1. bare, unpassivated (0001) surface of the α polymorph of Al<sub>2</sub>O<sub>3</sub>, N atom (in C8H24N4Ta; bonded to 2 C and Ta; one of 2 alike) of reacted Ta(NMe2)5 (split into C8H24N4Ta (on Al and O) and C2H6N (on Al)), adsorbed at a surface density of 0.73 × 10¹⁴ per cm²: PBEsol ΔSCF on r²SCAN+rVV10 geometries (remark: not checked against measurements; other products may be lower) core-level N 1s binding-energy shift (relative to N bonded to 2 C and Ta in gaseous Ta(NMe2)5, a mean over 5 such atoms) 0.98 eV